According to transition-state theory on RPBE with r2SCAN+rVV10's prefactor, a lone W adatom on the Al-alloyed Cu(100) surface, with Al in 25% of top-layer sites (remark: not checked against measurements; the adatom is metastable, as it's lower once it enters or rearranges the surface; probably depends on the cell's size; functionals disagree on its spin; the added element's arrangement is assumed; the prefactor is assumed, and may be tenfold off) has a surface exchange rate per path for the adatom at 25 °C of 1.4e+07 s⁻¹, a surface exchange rate per path for the adatom at 100 °C of 1.6e+08 s⁻¹, a surface exchange rate per path for the adatom at 250 °C of 2.6e+09 s⁻¹ and a surface exchange rate per path for the adatom at 400 °C of 1.2e+10 s⁻¹.